m-hafnium(IV) oxide, Nb_Hf–Sr_Hf, charge 0, spin 1/2, about C1 symmetry, nucleus: Nb with 7 O at 1.83 to 2.27 Å, part of the defect, 3.87 Å from the atom with the most spin; DD-PBE0 on HSE06 geometries (remark: this charge is never the stable one); integrated spin magnetization in the atom's Voronoi volume 0.000 electrons
4H-carborundum (space group No. 186), Si_C–O_i, 4H polytype, charge +1, spin 1/2, on the quasi-cubic site of C, about C1 symmetry, nucleus: Si with 1 O at 1.63 Å and 3 Si at 2.12 to 2.28 Å, part of the defect and with the most spin; r2SCAN on HSE06 geometries (remark: this charge is never the stable one); integrated spin magnetization in the atom's Voronoi volume 0.337 electrons
diamond cubic Si (space group Fd-3m), Te on Si's site next to Zn on Si's site, charge +1, spin 1/2, about Cs symmetry, nucleus: Si with 4 Si at 2.36 to 2.37 Å, 3.8 Å from the atom with the most spin, mean of 2 alike; HSE (remark: probably depends on the cell's size); integrated spin magnetization in the atom's Voronoi volume 0.029 electrons; s-orbital spin population in the atom's PAW sphere 0.001 electrons; integrated p spin density inside the atomic PAW sphere 0.013 electrons; d-orbital spin population in the atom's PAW sphere 0.001 electrons